formula  space group  system  method  calculated VBM–CBM gap [eV]
ordered InAs<sub>0.25</sub>P<sub>0.75</sub>  No. 8  on the lattice of In4SbP3  HSE06 hybrid DFT  0.81